DFT results

[r²SCAN] trigonal Ru4Sr5O15 in P-3c1: largest on-site spin moment (sphere-integrated) = 1.36 Bohr magnetons, relative energy of the lowest-lying non-altermagnetic spin structure (lowest altermagnet taken as zero) = -13 meV per magnetic atom